At the PBE+D3(BJ) level, monoclinic GaIn2P2As (space group Cm) (remark: doubtful: it includes the strain energy of another functional's geometry) shows an E_f of -0.2 eV atom⁻¹. At the DFT (PBE) level, a neutral Sn vacancy in MgSnP2 (space group I-42d) (32-atom cell, from the pure elements) shows an energy of formation of 5.1 eV. At the DFT-LDA level, rhombohedral ScCdInO4 (11-20) (space group R3m) (7.0 Å film) (remark: doubtful: it includes the strain energy of another functional's geometry) shows a γ_surf of 1.2 J m-2. At the DFT (PBE) level, the (100) surface of In2Ga2AlAs5 (space group Imm2) (6.2 Å film) (remark: doubtful: it includes the strain energy of another functional's geometry) shows a γ_surf of 0.6 J m-2. At the HSEsol level, the (010) surface of mohite (dicopper tin trisulfide) (11.6 Å film) (remark: doubtful: the cells may differ in a second way, such as a distortion that only some of them made, so their differences needn't come from the stated change) shows a calculated energy gap of 0.4 eV. At the DFT (PBEsol) level, the (010) surface of W2GeSi3 (space group Amm2) (9.1 Å film) shows a γ_surf of 2.3 J m-2. At the DFT (PBEsol) level, monoclinic Al4As3Sb (010) (space group Cm) (4.1 Å film) shows an IP of 5.5 eV. At the revPBE level, a two-dimensional (2D) nanosheet of germanium arsenide shows an IP of 5.2 eV.